1. low-cristobalite SiO₂(101) (single-silanol coverage: 4.9 nm⁻²), band of the antisymmetric C-H stretch of CH3 bonded to N (the highest in wavenumber of 3 such; 3 modes per cell) at the reacting site after the step Hf-O-H* + SiH(NMe2)3 → Hf-O-SiH(NMe2)2* + HNMe2 (earlier: HfCl4 binds at O-H and loses Cl as HCl, then H2O replaces the grafted group's Cl with OH, releasing HCl (three times)), slab model with a cell area of 1.6 nm²: r²SCAN+rVV10 (remark: such values missed their lab check in r2SCAN+rVV10; the product may have lower forms) intensity-weighted band center in the harmonic approximation 3115 cm⁻¹, band position with Morse anharmonic correction 2987 cm⁻¹, harmonic frequency with H replaced by D 2307 cm⁻¹